hydroxylated bixbyite In2O3(111), with 3.4 bridging OH per nm², F atom (bonded to 3 In of the surface) of reacted MoF6 (split into F5MoO (with O from the slab, on In) and F (on In)), coverage 0.56 per nm² by r²SCAN+rVV10 (remark: other products may be lower) -> d_min(F_ads–In_surf) 2.18 Å, F-In bond length to surface (max) 2.28 Å, vertical position with respect to the top non-H surface atom prior to adsorption -1.2 Å